{"formula": "TaMoC", "sg": "No. 129", "xc": "DFT (r2SCAN)", "rigidity modulus [GPa]": 162, "modulus of elasticity [GPa]": 410}
{"formula": "Ag₃In₂(PO₄)₃", "sg": "No. 15", "xc": "r2SCAN+rVV10", "rigidity modulus [GPa]": 39, "modulus of elasticity [GPa]": 103}
{"formula": "VNiPt₂", "sg": "No. 139", "xc": "DFT (r2SCAN)", "rigidity modulus [GPa]": 125, "modulus of elasticity [GPa]": 320}
{"formula": "Hf₅MoN₆", "sg": "No. 12", "xc": "DFT (r2SCAN)", "rigidity modulus [GPa]": 148, "modulus of elasticity [GPa]": 379}
{"formula": "Li₂CuSbS₄", "sg": "No. 121", "xc": "DFT (r2SCAN)", "rigidity modulus [GPa]": 20, "modulus of elasticity [GPa]": 52}
{"formula": "MnTi₂O₄", "sg": "No. 227", "xc": "DFT (r2SCAN)", "rigidity modulus [GPa]": 46, "modulus of elasticity [GPa]": 127}
{"formula": "Cs₆RhPd₂₃Te₁₂", "sg": "No. 8", "xc": "DFT (r2SCAN)", "rigidity modulus [GPa]": 16, "modulus of elasticity [GPa]": 42}
{"formula": "In2Ga4S9", "sg": "P-4n2", "xc": "r2SCAN+rVV10", "rigidity modulus [GPa]": 20, "modulus of elasticity [GPa]": 50}
{"formula": "LaPS₄", "sg": "No. 142", "xc": "DFT (r2SCAN)", "rigidity modulus [GPa]": 18, "modulus of elasticity [GPa]": 46}
{"formula": "La3NbO7", "sg": "Pnma", "xc": "DFT (r2SCAN)", "rigidity modulus [GPa]": 61, "modulus of elasticity [GPa]": 154}
{"formula": "KTi₆O₄N₄", "sg": "No. 11", "xc": "DFT (r2SCAN)", "rigidity modulus [GPa]": 59, "modulus of elasticity [GPa]": 154}
{"formula": "BaMgSn", "sg": "P4/nmm", "xc": "DFT (r2SCAN)", "rigidity modulus [GPa]": 22, "modulus of elasticity [GPa]": 55}
{"formula": "NaYMgMoO₆", "sg": "No. 7", "xc": "DFT (r2SCAN)", "rigidity modulus [GPa]": 74.5, "modulus of elasticity [GPa]": 191}
{"formula": "NaCa₃MgOs₂Si₂", "sg": "No. 129", "xc": "r2SCAN+rVV10", "rigidity modulus [GPa]": 26, "modulus of elasticity [GPa]": 62}
{"formula": "Y₃Pt₂Ga₉", "sg": "No. 71", "xc": "DFT (r2SCAN)", "rigidity modulus [GPa]": 60, "modulus of elasticity [GPa]": 150}
{"formula": "RbPt₂IrSe₆", "sg": "No. 193", "xc": "r2SCAN+rVV10", "rigidity modulus [GPa]": 17, "modulus of elasticity [GPa]": 43}
{"formula": "Ni8RhGa", "sg": "Cmmm", "xc": "DFT (PBEsol)", "rigidity modulus [GPa]": 94, "modulus of elasticity [GPa]": 247}
{"formula": "Nb₁₃N₁₆", "sg": "No. 223", "xc": "DFT (r2SCAN)", "rigidity modulus [GPa]": 158, "modulus of elasticity [GPa]": 400}
{"formula": "CsPt₄Ge₃", "sg": "No. 63", "xc": "DFT (r2SCAN)", "rigidity modulus [GPa]": 14, "modulus of elasticity [GPa]": 36}
{"formula": "Th₄Os₃", "sg": "No. 220", "xc": "DFT (r2SCAN)", "rigidity modulus [GPa]": 22, "modulus of elasticity [GPa]": 61}
{"formula": "SrPd₃Se₄", "sg": "No. 223", "xc": "DFT (r2SCAN)", "rigidity modulus [GPa]": 28, "modulus of elasticity [GPa]": 76}
{"formula": "NaLiSiB₃", "sg": "No. 164", "xc": "DFT (r2SCAN)", "rigidity modulus [GPa]": 22, "modulus of elasticity [GPa]": 58}
{"formula": "In14WN16", "sg": "Pmn21", "xc": "DFT (r2SCAN)", "rigidity modulus [GPa]": 50, "modulus of elasticity [GPa]": 134}
{"formula": "Ta₄ReC₄", "sg": "No. 87", "xc": "DFT (r2SCAN)", "rigidity modulus [GPa]": 188, "modulus of elasticity [GPa]": 467}
{"formula": "Ni₈PdPt₃Ir₄O₃₂", "sg": "No. 25", "xc": "DFT (r2SCAN)", "rigidity modulus [GPa]": 77, "modulus of elasticity [GPa]": 203}
{"formula": "MoO₂", "sg": "No. 87", "xc": "DFT (r2SCAN)", "rigidity modulus [GPa]": 59, "modulus of elasticity [GPa]": 157}
{"formula": "Sr₃Mn₂O₈", "sg": "No. 166", "xc": "r2SCAN+rVV10", "rigidity modulus [GPa]": 44, "modulus of elasticity [GPa]": 114}
{"formula": "LiCa2ICl4", "sg": "P-1", "xc": "r2SCAN+rVV10", "rigidity modulus [GPa]": 6, "modulus of elasticity [GPa]": 17}
{"formula": "TlCaVO₄", "sg": "No. 62", "xc": "DFT (r2SCAN)", "rigidity modulus [GPa]": 30, "modulus of elasticity [GPa]": 79}
{"formula": "Fe4Ir3Al", "sg": "P21/m", "xc": "DFT (r2SCAN)", "rigidity modulus [GPa]": 111, "modulus of elasticity [GPa]": 286}
{"formula": "TaNb", "sg": "P4/nmm", "xc": "DFT (r2SCAN)", "rigidity modulus [GPa]": 46, "modulus of elasticity [GPa]": 128}
{"formula": "ZrPt5Al", "sg": "C2/m", "xc": "DFT (PBEsol)", "rigidity modulus [GPa]": 99, "modulus of elasticity [GPa]": 260}